{"formula": "NaScGe2O6 pyroxene (001) surface", "case": "10.7 Å thin film", "xc": "HISS", "remark": "doubtful: it includes the strain energy of another functional's geometry", "surface energy [J/m2]": 1.28}
{"formula": "Mg3Cd2Zn3Se8", "sg": "Pm, No. 6", "case": "Al-on-Zn substitution (Al_Zn) (site 2 of 3), on 1 of 6 sublattice sites", "xc": "DFT-r2SCAN", "remark": "doubtful", "substitution energy [eV]": 1.08}
{"formula": "Na4SnSe4", "sg": "P-421c", "case": "(001) surface, 14.5 Å film", "xc": "SCAN", "computed band gap [eV]": 2.02, "expt.": "bulk Na4SnSe4 (tetragonal): band gap 2.17 eV (single crystal)"}
{"formula": "platinum(II) sulfide (PtS)", "sg": "P4_2/m, No. 84", "case": "Lu-on-Pt substitution (Lu_Pt) (site 1 of 3), on 1 of 16 sublattice sites", "xc": "r2SCAN+rVV10", "substitution energy [eV]": -2.76}
{"formula": "Sr2RuAlO6", "sg": "Fm-3m, No. 225", "case": "Na-on-Sr substitution (Na_Sr), on 1 of 8 sublattice sites", "xc": "PET-OMat-S (machine-learned potential)", "remark": "not the ground state", "substitution energy [eV]": 3.47}
{"formula": "Ag", "sg": "Fm-3m", "case": "(311) surface, 4.9 Å film", "xc": "TM", "work function [eV]": 4.22, "expt.": "Ag (Fm-3m): work function 4.74 eV"}
{"formula": "Ti4Pd4Au3 (101) surface", "sg": "I4/mmm, No. 139", "case": "9.9 Å thin film", "xc": "DFT (LDA)", "computed band gap [eV]": 0.00}
{"formula": "Sr3LaPd4", "sg": "P4/mmm", "case": "neutral Sr vacancy (8-fold site), 32-atom cell, from the pure elements", "xc": "vdW-DF2", "remark": "doubtful: it includes the strain energy of another functional's geometry", "defect formation energy [eV]": 2.80}